Computed values

* hcp rhenium (P6₃/mmc), -1.2% isotropic strain within the (0001) plane: DFT (PBEsol) (ρλ)_ab 6.753 10⁻¹⁶ Ω m², ρλ along the c-axis 4.361 10⁻¹⁶ Ω m², E_strained − E_unstrained 11.04 meV per atom, half-trace of the in-plane stress tensor (compression negative) -10.52 GPa
* half-Heusler NbRuSb (F-43m): DFT (PBEsol) Voigt-Reuss-Hill Poisson ratio ν_VRH 0.330, longitudinal acoustic velocity (polycrystalline average) 5.549 km/s, transverse sound velocity vt of the polycrystalline aggregate 2.793 km/s, ΘD (elastic) 348.8 K
* alpha-magnesium antimonide, -1% [11-20] uniaxial strain: r2SCAN meta-GGA E_strained − E_unstrained 0.444 meV per atom, uniaxial stress (tension positive) -0.555 GPa
* tetragonal Ag1 Mg2 Ni1 Sb2 (P-4m2): PET-OMAD-S (machine-learned potential) volume per atom 20.2 Å³ per atom